DFT results

According to r2SCAN-D4//ωB97X-D3(BJ), the gas-phase oxidative addition MoI4 + N2H4 → Mo(NH2)2I4 (remark: the same calculation in ωB97M-V missed its lab check on activation energies; a lower saddle may exist) has an enthalpy of the activated complex at 298 K relative to the separated-reactant asymptote (triplet route, elementary step 2 of 2) of 27.2 kJ mol⁻¹. According to ωB97M-V//ωB97X-D3(BJ), the gas-phase formation of RhHCl2 and SiHCl3 from RhCl3 and SiH2Cl2 via ligand exchange (remark: not checked against measurements; DFT didn't confirm the whole path; a ground state's spin is unsure; part of the path wasn't followed, so the barrier may be higher) has a ΔH‡ at 298 K, triplet, vs. separated reactants of -35.2 kJ mol⁻¹. At the r2SCAN-D4//ωB97X-D3(BJ) level, the gas-phase ligand exchange CrO2Cl2 + AlH(CH3)2 → CrH(O)2Cl + Al(CH3)2Cl (remark: not checked against measurements; one step's saddle wasn't found in DFT) shows a singlet TS enthalpy at 298 K with respect to the isolated reactants (step 1 of 2) of -23.6 kJ mol⁻¹. At the ωB97M-V//ωB97X-D3(BJ) level, RhF6 + CH3SH → Rh(CH3S)F5 + HF (gas-phase protonolysis) (remark: this method missed its lab check on activation energies; DFT didn't confirm the whole path) shows a quartet-path TS enthalpy at 298 K, elementary step 2 of 2, from separated reactants of -224.0 kJ mol⁻¹. At the r2SCAN-D4//ωB97X-D3(BJ) level, the gas-phase protolysis IrHF5 + H2 → IrH2F4 + HF (remark: the same calculation in ωB97M-V missed its lab check on activation energies; one step's saddle wasn't found in DFT; a far lower saddle may exist; strong spin-orbit coupling is left out) shows a transition-state enthalpy (298 K, doublet, step 1 of 2) relative to infinitely separated reactants of 174.5 kJ mol⁻¹. At the PW6B95-D3(BJ)//ωB97X-D3(BJ) level, gas-phase Cl2 activation by RhCl(CO) through oxidative addition to yield RhCl3(CO) (remark: the same calculation in ωB97M-V missed its lab check on activation energies; DFT didn't confirm the whole path; spin-contaminated; a lower saddle may exist; part of the path wasn't followed, so the barrier may be higher) shows an activation enthalpy ΔH‡ at 298 K relative to separated reactants (singlet pathway) of -66.8 kJ mol⁻¹. According to PW6B95-D3(BJ)//ωB97X-D3(BJ), the gas-phase protolysis Ru(Me-amd)2(CO)2 + HI → Ru(Me-amd)I(CO)2 + HMe-amd (HMe-amd: N,N'-dimethylacetamidine, Me-amd: N,N'-dimethylacetamidinate) (remark: the same calculation in ωB97M-V missed its lab check on activation energies) has a singlet TS enthalpy at 298 K with respect to the isolated reactants (step 2 of 2) of -43.5 kJ mol⁻¹. At the PBE0-D3(BJ)//ωB97X-D3(BJ) level, the gas-phase ligand exchange Pt(acac)2 + Al(CH3)2Cl → Pt(acac)Cl + Al(acac)(CH3)2 (acac: acetylacetonate) (remark: not checked against measurements) shows a singlet TS enthalpy at 298 K with respect to the isolated reactants (step 1 of 2) of -9.7 kJ mol⁻¹. According to ωB97M-V//ωB97X-D3(BJ), the gas-phase formation of Pt(CH2CHCH2)Cl and Si(CH2CHCH2)(CH3)3 from Pt(CH2CHCH2)2 and SiCl(CH3)3 via ligand exchange (remark: not checked against measurements; part of the path wasn't followed, so the barrier may be higher) has a singlet TS enthalpy at 298 K with respect to the isolated reactants (step 1 of 2) of 95.1 kJ mol⁻¹. According to ωB97M-V//ωB97X-D3(BJ), the gas-phase oxidative addition Rh(EtCp)(CO) + CH4 → RhH(EtCp)(CH3)(CO) (remark: this method missed its lab check on activation energies) has a singlet TS enthalpy at 298 K with respect to the isolated reactants (step 2 of 2) of -22.1 kJ mol⁻¹. According to PW6B95-D3(BJ)//ωB97X-D3(BJ), the gas-phase ligand exchange Ru(CH3)Cp(CO)2 + Al(CH3)3 → Ru(CH3)2(CO)2 + Al(CH3)2Cp (remark: not checked against measurements) has a singlet TS enthalpy at 298 K with respect to the isolated reactants (step 1 of 2) of 94.6 kJ mol⁻¹. According to PW6B95-D3(BJ)//ωB97X-D3(BJ), the gas-phase reaction Ir(acac)(CO)2 + TiCl4 → IrCl(CO)2 + Ti(acac)Cl3 (acac: acetylacetonate) (remark: not checked against measurements) has a singlet TS enthalpy at 298 K with respect to the isolated reactants (step 1 of 2) of 18.2 kJ mol⁻¹. At the r2SCAN-D4//ωB97X-D3(BJ) level, the gas-phase ligand exchange Mo(CH2CHCH2)Cp(CO)2 + BCl3 → MoCpCl(CO)2 + BCl2CH2CHCH2 (remark: not checked against measurements) shows a singlet TS enthalpy at 298 K with respect to the isolated reactants (step 2 of 2) of 41.4 kJ mol⁻¹. At the ωB97M-V//ωB97X-D3(BJ) level, the gas-phase protolysis Pt(CH3)3Cp + HI → Pt(CH3)2CpI + CH4 (remark: this method missed its lab check on activation energies) shows a singlet TS enthalpy at 298 K with respect to the isolated reactants (step 2 of 2) of 82.5 kJ mol⁻¹. At the ωB97M-V//ωB97X-D3(BJ) level, the gas-phase ligand exchange MoCp2Cl2 + AlH3 → MoHCpCl2 + AlH2Cp (remark: not checked against measurements; a lower saddle may exist) shows an enthalpy of the activated complex at 298 K relative to the separated-reactant asymptote (triplet route, elementary step 2 of 2) of 13.1 kJ mol⁻¹.